Calculated properties

According to rev-vdW-DF2//r2SCAN+rVV10, the reaction O-H* + BCl3 → O-BCl2* + HCl (first ligand exchange) on hydroxylated monoclinic HfO$_{2}$($\bar{1}$11), with 2.3 terminal OH and 2.3 bridging OH per nm² (simulation box cross-sectional area: 1.31 nm2) (remark: r2SCAN+rVV10 missed its lab check on barriers; a higher saddle may lie on the way; other bonds change too; the path ends above the lowest product, and the step's own rise may be far lower; the saddle may be that of another motion) has an effective activation barrier E$_{eff}$ (maximum height of any state above any preceding state, desorption included) of 1.08 eV.
At the harmonic transition-state theory on r2SCAN+rVV10//rev-vdW-DF2 level, the reaction CH3OH* → CH3O* + H* on Ru(10-15) precovered with 2.4 Me-amd per nm² (1.69 nm² cell, Me-amd: N,N'-dimethylacetamidinate) (remark: the same calculation in rev-vdW-DF2 missed its lab check on clean surfaces' barriers) shows a log₁₀ of the forward rate constant k$_{f}$ (s⁻¹) at 200 °C of 8.0, a log₁₀ of the forward rate constant k$_{f}$ (s⁻¹) at 300 °C of 8.8, a log₁₀ of the forward rate constant k$_{f}$ (s⁻¹) at 400 °C of 9.5 and a log10 of the site-normalized backward rate constant in s⁻¹ at unit coverages, 300 °C of 1.8.
At the rev-vdW-DF2 level, the Al(CH$_{3}$CH(CH$_{2}$)CH$_{3}$)3 surface species on the Al-terminated (100) facet of RuAl (remark: this method missed its lab check on binding energies) shows a harmonic ΔG$_{ads}$ at 200 °C, 10 Pa of -0.18 eV, a harmonic ΔG$_{ads}$ at 300 °C, 10 Pa of 0.13 eV and a harmonic ΔG$_{ads}$ at 400 °C, 10 Pa of 0.44 eV.
According to r2SCAN, an In atom (bonded to 6 O; 2.68 Å from the defect) at interstitial H (charge +1; as a hydroxyl; nearest metals Zn at 2.3 Å, In at 2.6 Å, In at 2.7 Å, In at 2.7 Å and In at 2.8 Å) in a-InZnO (In:Zn = 2:1) (remark: not checked against measurements; a learned potential made the glass; the structure isn't a minimum in HSE06; without the cell's charged background, about 0.2 eV higher per unit of positive charge; with the core hole its sign may differ) has an In 1s BE shift (initial state only) vs. mean In BE of the defect-free film of -0.18 eV and an initial-state In 1s core-level binding energy shift relative to the same atom in the defect-free structure of 0.10 eV.
According to LDA, rock salt Zn0.67Mg0.33O with Sn on 4.17% of the cation sites and compensating vacancies on 4.17% of the cation sites (stress-free, one quasi-random Zn28Mg16Sn2O48 cell) (remark: the same calculation in r2SCAN+rVV10 missed its lab check) has a total energy difference with respect to the wurtzite phase of -14.4 meV per formula unit.
At the rev-vdW-DF2 level, the surface dissociation step N$_{2}$(ad) → 2 N(ad) on rhodium(100) shows a length of the breaking N-N bond at the TS of 1.89 Å, an absolute value of the transition-state imaginary frequency, frozen slab of 508 1/cm, a transition-state net Bader charge of the adsorbate of -0.99 e and a change in forward activation energy on including zero-point energy of -0.05 eV.
According to PBEsol, polar orthorhombic (Pca21) ZrO2 with Er on 6.25% of the cation sites and compensating vacancies on 1.56% of the O sites (clamped to the polar phase's (111) plane at +2% biaxial strain, in its own lowest orientation, one quasi-random Zr30Er2O63 cell) (remark: not checked against measurements) has an energy relative to the polar orthorhombic Pca2_1 film of 0.0 meV per formula unit.
According to rev-vdW-DF2//r2SCAN+rVV10, the reaction Ti(CH3COO)4* + 4 H* (on O) → Ti vacancy holding 4 H + Ti(CH3COO)4(g) at a top Ti atom (originally bonded to 5 O) on pristine (101) facet of anatase TiO$_{2}$ (periodic surface cell, 1.55 nm² in area) (remark: not checked against measurements; a state may be metastable; the last uptake includes an O atom's return to its site) has a desorption energy (E$_{des}$) of the etch product of 3.06 eV.
According to optB88-vdW//rev-vdW-DF2, the reaction SiHCl3* → SiHCl2* + Cl* on Si-terminated IrSi(011) (axes b < a < c) precovered with 2.5 CH2CHCH2 per nm² (1.57 nm² cell) (remark: not checked against measurements) has a reaction energy with each species adsorbed separately of -0.99 eV.
At the r2SCAN level, the $\mathrm{Ga_{Zn}}$–$\mathrm{Zn_{Ga}}$ complex in indium gallium zinc oxide (No. 10) (ordered cations, spin moment of 1 μB in the +1 charge state and 0 μB in the 0 charge state, with the 0 state in a metastable geometry) (remark: one charge would lose its carrier to a band; from an extrapolated curve; such values missed their lab check) shows an energy released on relaxing charge state +1 from the equilibrium geometry of charge state 0 to its own of 0.35 eV and a Huang–Rhys factor S for relaxation in charge state +1 from the geometry of charge state 0 of 7.0.
At the PBEsol at r2SCAN's lattice level, the $\mathrm{Si_{Hf}}$–$\mathrm{Ta_{Hf}}$ complex in ordered Hf$_{0.5}$Zr$_{0.5}$O$_{2}$ (No. 7) (polar orthorhombic phase, Hf and Zr in alternate (001) planes, charge +1, C1 symmetry, local vibrational mode: the 3rd highest of 3) (remark: its lab check passed, but had no case like this; may lie within the host's longitudinal optical band) shows a vibrational frequency in the harmonic approximation of 786 1/cm.
At the transition-state theory on rev-vdW-DF2//r2SCAN+rVV10 level, the ligand transfer Cl* + Zn(C2H5)2 → C2H5* + ZnCl(C2H5), which hands C2H5 to a top Zn atom (originally bonded to 4 Cl) on (100) crystal face of the δ form of ZnCl$_{2}$ (periodic surface cell, 1.82 nm² in area) (remark: r2SCAN+rVV10 missed its lab check on barriers; a lower path may exist; the products lie above the transition state; the saddle may be that of another motion) shows a common logarithm of the elementary-step rate constant in s⁻¹ at 150 °C, referenced to the adsorbed state of 3.8, a common logarithm of the elementary-step rate constant in s⁻¹ at 250 °C, referenced to the adsorbed state of 5.3 and a common logarithm of the elementary-step rate constant in s⁻¹ at 350 °C, referenced to the adsorbed state of 6.4.
At the optB88-vdW on rev-vdW-DF2 geometries level, an ordered monolayer of the amine C18H39N (R-NH2 → RNH2*, R = octadecyl) on β-Mo$_{2}$N, clean (001) surface (packing density 3.69 molecules/nm², 2 per supercell) (remark: this kind of calculation missed its lab check; r2SCAN+rVV10's magnetism here may be an artefact; such changes were mostly too negative; noisy by about 0.05 eV) shows a work function shift relative to the uncoated surface of -2.08 eV.
According to ωB97M-V//r2SCAN+rVV10, the ligand transfer F* + Zn(C2H5)2 → C2H5* + ZnF(C2H5), which hands C2H5 to a top Al atom (originally bonded to 2 O and 2 F) on F-terminated α-Al$_{2}$O$_{3}$(0001) (10.2 F/nm²) (periodic surface cell, 1.37 nm² in area) (remark: r2SCAN+rVV10 missed its lab check on barriers; the starting site has a lower form) has an E$_{a}$ from the adsorbed state of 0.04 eV, a TS energy relative to separated reactants of -0.70 eV and a backward barrier from the adsorbed product state of 0.08 eV.
At the PBEsol level, the $\mathrm{Mo_{i}}$ defect in boron nitride (No. 216) (uncharged) (remark: from a small supercell, whose images affect the defect strongly) shows a d$_{NN}$(Mo–B) of 1.88 Å, a bond-stretching force constant k between Mo and its nearest B neighbor of 27.9 eV/Å², a Mo–B distance (2nd to 3rd nearest B atoms) of 1.91 Å, a Mo–B stretching force constant for the 2nd to 3rd nearest B atoms of 22.4 eV/Å², an interatomic distance r(Mo–B) to the 4th closest B atom of 1.94 Å and a bond-stretching force constant k between Mo and its 4th closest B atom of 19.2 eV/Å².
According to DD-PBE0 on HSE06 geometries, Ag on Si's site in β-Si3N4 (P63/m) (charge -1, spin 1, about Cs symmetry, nucleus: Si with 4 N at 1.67 to 1.74 Å, 3.2 Å from the atom with the most spin) has an atomic spin population (Voronoi partitioning) of 0.003 electrons.
At the HSE06 on r2SCAN+rVV10 geometries level, Sr-doped antipolar orthorhombic Pbca Hf$_{0.5}$Zr$_{0.5}$O$_{2}$ with 3.12% Sr on the cation sites and 1.56% charge-compensating O vacancies on the O sites (Zr$_{16}$Hf$_{15}$SrO$_{63}$ SQS supercell, one configuration, matched to the polar phase's (001) plane at +2% biaxial strain, own lowest-energy orientation) (remark: not checked against measurements) shows a shift of the highest occupied level from its position in the polar Pca2_1 film, using anion alignment of -0.14 eV and a conduction band minimum relative to that of the polar Pca21 film (aligned at the anions) of 0.36 eV.
At the transition-state theory with Eckart tunneling on PW6B95-D3(BJ)//ωB97X-D3(BJ) level, the gas-phase ligand exchange Rh(C2H4)2(acac) + SiH2Cl2 → Rh(C2H4)2Cl + SiH2ClOC(CH3)(CHC(CH3)(O)) (acac: acetylacetonate) (remark: not checked against measurements) shows a decadic logarithm of the reaction rate constant in cm³ per molecule per second at 100 °C in the high-pressure limit of -23.9, a decadic logarithm of the reaction rate constant in cm³ per molecule per second at 200 °C in the high-pressure limit of -22.1, a decadic logarithm of the reaction rate constant in cm³ per molecule per second at 300 °C in the high-pressure limit of -20.9 and a decadic logarithm of the reaction rate constant in cm³ per molecule per second at 400 °C in the high-pressure limit of -20.0.
At the r2SCAN+rVV10//rev-vdW-DF2 level, CH$_{3}$(ads) on C54-TiSi$_{2}$(111) (Si-term., 17.6 Ti/nm² preadsorbed) (slab area 1.36 × 10⁻¹⁴ cm² per cell) (remark: the same calculation in rev-vdW-DF2 missed its lab check on clean surfaces; the program warned about an electronic state) shows an adsorption energy ΔE$_{ads}$ (exothermic negative) of -2.69 eV and an adsorption energy relative to that on the clean surface (positive = destabilized) of -0.61 eV.
At the B3LYP-D4/C-PCM level, H$_{2}$PO$_{4}$⁻-mediated Si–N bond breaking in the SiH(OH)$_{2}$-NHSiH$_{3}$ cluster model of silicon nitride in water (associative pathway, 3 additional explicit waters, etchant concentration 1 mol/L) (remark: this method missed its lab check; ωB97M-V's Si-N barriers are far below those from measured etch rates) shows a free energy rise between the two structures that determine the ωB97M-V barrier (25 °C) of 60.8 kJ mol⁻¹.
According to DD-RSH-CAM, the $\mathrm{Sn_{Se}}$ defect in ordered Mg$_{0.125}$Zn$_{0.875}$Se (No. 216) (site 16e of an ordered alloy, 4 Zn neighbours, ⟨d⟩ = 2.47 Å) has a nearest-neighbour Sn–Se distance, charge state +4 of 2.74 Å, a tin displacement from the lattice site in the +4 charge state of 1.74 Å, a nearest-neighbour Sn–Zn distance, charge state +1 of 2.79 Å, a tin displacement from the lattice site in the +1 charge state of 0.01 Å, a nearest-neighbour Sn–Zn distance, charge state 0 of 2.56 Å and a tin displacement from the lattice site in the 0 charge state of 0.09 Å.
According to PBEsol, randomly placed interstitial B atoms in Co (P63/mmc) (12.0 per 100 lattice sites, begun with parallel moments) (remark: from only two cells; many defects may have changed form on relaxing; a cell changed shape, which a film might not allow) has a magnetic moment magnitude averaged over atoms of 1.28 Bohr magnetons and a maximum absolute atomic magnetic moment of 1.69 Bohr magnetons.
According to DD-r2SCAN + one-dimensional multiphonon theory with HSE06 coupling, the $\mathrm{V_{C}}$ defect in 3C-carborundum (μ$_{tot}$(q = +1) = 1 μB, μ$_{tot}$(q = 0) = 0 μB) (remark: a lower electronic state was found; other routes probably dominate; depends on where the coupling is taken; such values missed their lab check badly, and real capture can be far faster) has a direct nonradiative multiphonon electron capture cross section at T = 300 K, initial charge state +1 of 5.9e-19 cm².
According to r2SCAN+rVV10, GaN(0001), with NH2 on three in four of the top Ga atoms and NH3 on the rest, after replacing 2.9 NH2 per nm² by Cl (1.05 nm² cell) (remark: the polar slab has an unscreened field) has an E$_{HOMO}$ of the slab's top half (vs. vacuum level) of -5.93 eV and a LUMO level of the upper half of the slab relative to vacuum of -2.46 eV.